Computed values

thermal ALD of Cu on Cu(111) from [Cu(iPr-amd)]2, then chd, doses: 10 Pa for 2 s then 100 Pa for 10 s, with 5 s purges, chd: 1,3-cyclohexadiene, iPr-amd: N,N'-diisopropylacetamidinate
functional: a mean-field microkinetic model on rev-vdW-DF2 (worse than guessing on published processes)
remark: this model missed its lab check; the precursor already loosens a ligand as it lands; the model has no sink for the precursor's carbon, so any that stays limits growth; unlimited, CVD-like growth from an endless supply of gas
net per-cycle Cu growth at 100 °C: 42 atoms/nm²
net per-cycle Cu growth at 200 °C: 250 atoms/nm²
net per-cycle Cu growth at 300 °C: 4300 atoms/nm²

thermal ALD of CuAl2 on Al-terminated θ-CuAl2(001) from [Cu(iPr-amd)]2, then AlI3, then H2, doses: 10 Pa for 2 s then 100 Pa for 10 s then 100 Pa for 10 s, with 5 s purges, iPr-amd: N,N'-diisopropylacetamidinate
functional: a mean-field microkinetic model on rev-vdW-DF2 (worse than guessing on published processes)
remark: this model missed its lab check; the precursor already loosens a ligand as it lands; the model has no sink for the precursor's carbon, so any that stays limits growth; saturation is unsure, as dense layers rebuild the surface; no growth of CuAl2, with solid AlN favoured; that may be false, as this functional puts deposition too far uphill; not yet steady
net per-cycle Cu growth at 300 °C: -0.020 atoms/nm²